When As(i) in silicon-I (charge 0, spin 1/2, about Cs symmetry, nucleus: Si with 4 Si at 2.32 to 2.36 Å, 4.72 Å from the atom with the most spin, mean of 2 alike) is calculated with DD-PBE0 on HSE06 geometries (remark: the isotropic part lacks core polarization), the Si-29 contact hyperfine constant is -44.3 MHz and the anisotropic HF interaction constant b for ²⁹Si (defined by A∥ = a + 2b) is -4.16 MHz.
We ran DD-PBE0 on HSE06 geometries on As(Si)–V(C) in 4H-silicon carbide (P63mc, hexagonal) (4H polytype, charge +2, spin 1/2, on the hexagonal site of C and the hexagonal site of Si, about C3v symmetry, nucleus: Si with 4 C at 1.87 to 1.93 Å, 5.33 Å from the atom with the most spin, mean of 6 alike) (remark: the isotropic part lacks core polarization) and found that its Si-29 contact hyperfine constant is -3.63 MHz and its anisotropic HF interaction constant b for ²⁹Si (defined by A∥ = a + 2b) is -0.24 MHz.
We ran DFT-HSE06 on O(N)–V(N) in β-silicon nitride (charge +1, spin 1/2, on the N site with 3 Si at a mean 1.73 Å and the N site with 3 Si at a mean 1.74 Å, about Cs symmetry, nucleus: Si with 3 N at 1.72 to 1.75 Å, 2.71 Å from the atom with the most spin) (remark: this charge is never the stable one; the isotropic part lacks core polarization) and found that its Si-29 contact hyperfine constant is -242 MHz and its anisotropic HF interaction constant b for ²⁹Si (defined by A∥ = a + 2b) is -19.0 MHz.